Calculated properties

rVV10 gives Re4S2Se3Te3 [P3m1] a formation energy of 0.03 eV/atom.
DFT (LDA) predicts that ordered ZnS0.5Se0.5 [R-3m] (remark: doubtful: it includes the strain energy of another functional's geometry) has a formation energy of -0.49 eV/atom.
DFT-PBE gives TiTaCSi [R3m] a formation energy of -0.59 eV/atom.
SCAN predicts that HfSiGe2 [P-4m2] (remark: doubtful: it includes the strain energy of another functional's geometry) has a formation energy of 0.38 eV/atom.
PET-MAD-S 1.6 (machine-learned potential) predicts that YSc2Al2N5 [R-3m] has a formation energy of -1.75 eV/atom.
DFT-PBEsol gives PbSi5Ge6 [P-4m2] a formation energy of 0.10 eV/atom.
optB88-vdW gives Ge5HfN8 [I-4] (remark: doubtful: it includes the strain energy of another functional's geometry) a formation energy of -0.28 eV/atom.
LAK predicts that CaLi9Co2 [P6/mmm] (remark: doubtful: it includes the strain energy of another functional's geometry) has a formation energy of 0.26 eV/atom.
DFT-PBE gives Au4PbSnP4 [Amm2] a formation energy of -0.16 eV/atom.
MACE-MPA-0 (machine-learned potential) predicts that Ag6InSn [P4/mmm] has a formation energy of -0.03 eV/atom.
RPBE gives ordered Hf0.5Zr0.5C [Imma] (remark: doubtful: it includes the strain energy of another functional's geometry) a formation energy of -0.94 eV/atom.
PBE+D3(BJ) gives SnCuO2 [P4mm] a formation energy of -0.78 eV/atom.
PBE+D3(BJ) predicts that ordered Al0.5Ga0.5As [Pm] has a formation energy of -0.37 eV/atom.
r2SCAN+rVV10 gives ZrHf3Si4 [Pm] (remark: doubtful: it includes the strain energy of another functional's geometry) a formation energy of -0.91 eV/atom.
PBE+D3(BJ) gives W2Re2S5Se3 [P3m1] a formation energy of -0.52 eV/atom.
PBE+U predicts that CsPtFeF5 [Imma] has a formation energy of -2.28 eV/atom.
DFT (r2SCAN) gives ordered Mg0.5Zn0.5O [R3m] (remark: doubtful: it includes the strain energy of another functional's geometry) a formation energy of -2.28 eV/atom.
DFT-PBEsol gives Sr2RuSnO6 [I4/m] (remark: doubtful: it includes the strain energy of another functional's geometry) a formation energy of -2.12 eV/atom.
r2SCAN+SOC gives AgInTcCl6 [R3] (remark: doubtful: it includes the strain energy of another functional's geometry) a formation energy of -0.89 eV/atom.
vdW-DF-cx predicts that TaCrN2 [Imm2] has a formation energy of -1.02 eV/atom.
SevenNet-0 (machine-learned potential) gives cubic SrRuO3 [Pm-3m] (remark: not the ground state) a formation energy of -1.77 eV/atom.
DFT (LDA) gives Sr2CdGaBi4 [I-4m2] a formation energy of -0.48 eV/atom.
DFT (LDA) gives Zr2RhGa [Pmmm] (remark: doubtful: it includes the strain energy of another functional's geometry) a formation energy of -0.63 eV/atom.
DFT (r2SCAN) gives Zn5S3Se2 [R3m] a formation energy of -0.92 eV/atom.
DFT-PBE gives TaSiC2 [P3m1] (remark: doubtful: it includes the strain energy of another functional's geometry) a formation energy of 0.02 eV/atom.
PBE+D3(BJ) gives In6PAs5 [P3m1] (remark: doubtful: it includes the strain energy of another functional's geometry) a formation energy of -0.17 eV/atom.
DFT-PBE gives Sc4Ga3BN8 [Pm] a formation energy of -0.96 eV/atom.
DFT (LDA) gives ordered Sn0.5Ge0.25Si0.25 [C222] (remark: doubtful: it includes the strain energy of another functional's geometry) a formation energy of 0.20 eV/atom.
MACE-MPA-0 (machine-learned potential) gives HfZrNb2O8 [Amm2] a formation energy of -3.01 eV/atom.
DFT-PBEsol gives ZrSn3S8 [R-3m] (remark: doubtful: it includes the strain energy of another functional's geometry) a formation energy of -0.67 eV/atom.
DFT-PBE predicts that scrutinyite-type SnO2 has a formation energy of -1.59 eV/atom. In experiments on SnO2 (tetragonal, P42/mnm), the formation enthalpy is -580.7 kJ/mol (298 K).
DFT-PBEsol gives SrBaTi2O6 [Fm-3m] a formation energy of -3.24 eV/atom.